Computed values

Zr6NiSe2 (P-62m) by r²SCAN => Zr 4d partial density of states at the Fermi level per eV per Zr atom 0.60, Ni 3d partial density of states at the Fermi level per eV per Ni atom 0.44, Se 4p partial density of states at the Fermi level per eV per Se atom 0.043
Y5MgAl3 (P63/mcm) by r²SCAN => absorption cross section per particle volume (C_abs/V) for a small sphere immersed in water, 400 to 700 nm 20 μm²/μm³, absorption cross section per particle volume (C_abs/V) for a small sphere immersed in water, 700 to 1350 nm 5.8 μm²/μm³
CsAlPH (P63mc) by r²SCAN => electron mass m* in the basal (ab) plane 0.37 mₑ, effective mass of electrons along the crystallographic c axis 0.85 mₑ
Ni7Al (Fm-3m) by r²SCAN => reflectivity for light of wavelength 450 nm 62 %, reflectivity for light of wavelength 550 nm 60 %, reflectivity for light of wavelength 633 nm 65 %, reflectivity for light of wavelength 650 nm 66 %
SrMg3Zn2 (C2/m) by r²SCAN => plasma frequency 4.80 eV, r.m.s. Fermi speed 6.19 ×10⁵ m/s, product of resistivity and mean free path 14.5 ×10⁻¹⁶ Ω m², ωp,min 3.93 eV, largest principal plasma frequency 5.45 eV, ρ0λ along the best axis 11.8 ×10⁻¹⁶ Ω m²
Sc4Pd5Pt (C2/m) by r²SCAN => width of the hyperbolic region 0.00 eV, mean ε2 over 800–2500 nm (interband only, no Drude term) 35
Sr2Pd3As5 (Ibam) by r²SCAN => formation enthalpy -0.71 eV per atom
HfNiRhCu (Pmmm) by r²SCAN => magnitude of the Ni quadrupole coupling constant 15.0 MHz, highest nuclear quadrupole resonance frequency of nickel 8.63 MHz, Vzz at the Rh nucleus -11.1 ×10²¹ V/m², ηQ(Rh) 0.12, Vzz at the Cu nucleus 2.94 ×10²¹ V/m², ηQ(Cu) 0.88
Ti5Ge3 (I4/mcm) by r²SCAN => number of electrons per f.u. not assigned to any atom 0.02
RbScSnBr6 (P312) by r2SCAN+rVV10 => magnitude of the Br quadrupole coupling constant 95.7 MHz, highest nuclear quadrupole resonance frequency of bromine 49.4 MHz
Zn2InGa6 (C2/m) by r²SCAN => occupation n_4s per Ga atom 1.2, normalized first moment of the occupied Ga 4s projected density of states about EF -5.96 eV, occupation n_4p per Ga atom 2.1, normalized first moment of the occupied Ga 4p projected density of states about EF -3.82 eV
Pd6PtGa (P4/mmm) by r²SCAN => avg. Bader vol. (Pd) 14.9 Å³, avg. Bader vol. (Pt) 17.2 Å³, avg. Bader vol. (Ga) 11.6 Å³
La3Zn3Si (Imm2) by r²SCAN => magnetic moment 0.00 μB per atom
KCeP4O12 (P21) by r2SCAN+U => bulk modulus B0 46 GPa
Rb4U5O16Cl2 (P21/c) by r2SCAN shifted to the HSE06 gap => refractive index at 589 nm for light polarized at 8° to a 1.90, index of refraction at 589 nm almost perpendicular to the ab-plane 1.91, RI at 589 nm (along b) 1.92
BaCuCrF7 (Cc) by r2SCAN+U => Cu local moment -0.76 μB, Cr local moment 2.36 μB
ZrV2P (Cmcm) by r²SCAN => unscreened Drude ħω_p 3.34 eV, minimum unscreened plasma energy over polarizations 2.83 eV, lowest-energy plasmon 19.83 eV, solar absorptance αs (opaque) 44 %, daylight transmittance of a 10 nm film 20 %, width of the hyperbolic region 0.00 eV
SrNi2Sn (P63/mmc) by r²SCAN => volume per atom 21.6 Å³/atom
Hf4Rh3Zn (I4/mmm) by r²SCAN => density of states at the Fermi level with spin-orbit coupling 0.55 per eV per atom, SOC-corrected cohesive energy 5.87 eV per atom
Na3Mg2FeO6 (C2/m) by HSE => calculated band gap 2.40 eV
Ir5ZnAl4 (P4/mmm) by r²SCAN => density of states at the Fermi level with spin-orbit coupling 0.12 per eV per atom, SOC-corrected cohesive energy 5.67 eV per atom
Rh3In2S2 shandite by r²SCAN => occupation n_3p per S atom 4.3, normalized first moment of the occupied S 3p projected density of states about EF -4.27 eV
Y3Rh4In (P4/mmm) by r²SCAN => dNN(Rh–In) 2.89 Å, dNN(Y–Rh) 2.89 Å
K2SrNp2O7 (I4/mmm) by r2SCAN+U => avg. Bader vol. (K) 20.9 Å³, avg. Bader vol. (Sr) 17.6 Å³, avg. Bader vol. (Np) 15.0 Å³, avg. Bader vol. (O) 16.3 Å³
YBiFe2O6 (R3) by r2SCAN+U => avg. Bader vol. (Y) 12.8 Å³, avg. Bader vol. (Bi) 17.0 Å³, avg. Bader vol. (Fe) 7.6 Å³, avg. Bader vol. (O) 12.6 Å³
barium magnesium carbonate (BaMg(CO3)2) (R-3c) by r2SCAN shifted to the HSE06 gap => direct optical absorption onset E_onset at 1 μm⁻¹ 7.26 eV, calculated blueshift of the absorption onset from the bandgap 0.98 eV, direct optical absorption onset E_onset at 10 μm⁻¹ 7.98 eV, coefficient of direct absorption for 589 nm light 0.00 per μm, ideal solar cell efficiency η (thickness L = 0.5 μm, direct absorption) 0.0 %
ZrCoGe (P4/nmm) by r²SCAN => density of states at the Fermi level 0.43 per eV per atom
C30H34 (P-1) by r2SCAN+rVV10 => me* (13° from [011]) 1.2 mₑ, me* (13° from [01−1]) 4.6 mₑ, mn* at 5° to the bc-plane normal 25 mₑ
Y4Ga3Sn (Pmm2) by r²SCAN => ρ × λ (worst axis) 49.7 ×10⁻¹⁶ Ω m², degree of transport spin polarisation 27 %
RbIBr4 (C2/c) by r2SCAN+rVV10 shifted to the HSE06 gap => refractive index (589 nm, 12° from c) 2.28, RI at 589 nm (along b) 2.47, refractive index at 589 nm for light polarized at 20° to a 2.86
Cs2TlScI6 (R-3) by r2SCAN+rVV10 => average QTAIM charge of Cs 0.85 e, average QTAIM charge of Tl 0.59 e, average QTAIM charge of Sc 1.81 e, average QTAIM charge of I -0.68 e
Li5VO4 (P-1) by r2SCAN+U => formation enthalpy -2.18 eV per atom